{"compound": "InGa4P3As2", "space_group": "I-4m2", "system": "neutral P vacancy (site 2 of 2), 30-atom cell, from the pure elements", "method": "r²SCAN", "formation energy [eV]": 4.0}
{"compound": "TcRb₂Cl₆", "space_group": "Fm3̄m, no. 225", "system": "neutral Tc monovacancy (V_Tc), 36-atom cell, from the pure elements", "method": "DFT-LDA", "remark": "doubtful: it includes the strain energy of another functional's geometry", "formation energy [eV]": 5.4}
{"compound": "TaRu5", "space_group": "C2/c", "system": "neutral Ru-on-Ta antisite, 36-atom cell, Ru-rich", "method": "PET-MAD-S 1.6 (machine-learned potential)", "formation energy [eV]": 0.4}
{"compound": "Cd₃PbS₃Se", "space_group": "Cm, no. 8", "system": "neutral Pb monovacancy (V_Pb) (next to 2 S and 2 Se), 32-atom cell, from the pure elements", "method": "GGA-PBEsol", "formation energy [eV]": 1.7}
{"compound": "Al₂GaIn₃As₆", "space_group": "Cm, no. 8", "system": "neutral Ga-on-Al antisite defect (Ga_Al) (site 1 of 2), 36-atom cell, from the pure elements", "method": "r²SCAN", "formation energy [eV]": 0.4}
{"compound": "ScPtNiSn", "space_group": "F-43m", "system": "neutral Ni-on-Sn antisite, 32-atom cell, from the pure elements", "method": "HSE", "remark": "doubtful: it includes the strain energy of another functional's geometry", "formation energy [eV]": 1.8}
{"compound": "Sb2S2Se", "space_group": "C2/m", "system": "neutral Sb vacancy (3-fold site), 30-atom cell, from the pure elements", "method": "r2SCAN+D3(BJ)", "remark": "doubtful: it includes the strain energy of another functional's geometry", "formation energy [eV]": 2.4}
{"compound": "FeCo2Ga", "space_group": "P4/mmm", "system": "neutral Ga vacancy, 32-atom cell, from the pure elements", "method": "r²SCAN", "formation energy [eV]": 3.2}
{"compound": "CrMoC₂", "space_group": "P3̄m1, no. 164", "system": "neutral C-on-Cr antisite defect (C_Cr) (site 2 of 2), 32-atom cell, from the pure elements", "method": "r²SCAN", "formation energy [eV]": 5.9}
{"compound": "Pt₆Ge₃Si", "space_group": "C2/m, no. 12", "system": "neutral Pt monovacancy (V_Pt) (next to 3 Ge, 4 Pt and 2 Si), 30-atom cell, from the pure elements", "method": "GGA-PBEsol", "formation energy [eV]": 1.1}
{"compound": "BaIrRhP2", "space_group": "I-4m2", "system": "neutral Ir vacancy, 25-atom cell, from the pure elements", "method": "r2SCAN+SOC", "formation energy [eV]": 1.6}
{"compound": "Cu₂Y₂Mg", "space_group": "P4/mbm, no. 127", "system": "neutral Mg monovacancy (V_Mg), 30-atom cell, from the pure elements", "method": "HSE", "remark": "doubtful: it includes the strain energy of another functional's geometry", "formation energy [eV]": 1.5}
{"compound": "LaRh2P2", "space_group": "I4/mmm", "system": "neutral Rh vacancy (5-fold site), 30-atom cell, from the pure elements", "method": "r2SCAN+SOC", "remark": "doubtful: it includes the strain energy of another functional's geometry", "formation energy [eV]": 2.3}
{"compound": "Y3Sc4N7", "space_group": "Immm", "system": "neutral N vacancy (site 2 of 4), 28-atom cell, from the pure elements", "method": "r²SCAN", "formation energy [eV]": 3.8}
{"compound": "RhZr₆As₂", "space_group": "P31m, no. 157", "system": "neutral N at an interstitial site (Nᵢ), 27-atom cell, from the pure elements", "method": "optB88-vdW", "remark": "doubtful: it includes the strain energy of another functional's geometry", "formation energy [eV]": -1.7}
{"compound": "Cu₂MgSbS₄", "space_group": "I4̄2m, no. 121", "system": "neutral Mg monovacancy (V_Mg), 32-atom cell, from the pure elements", "method": "HSE", "remark": "doubtful: it includes the strain energy of another functional's geometry", "formation energy [eV]": 2.2}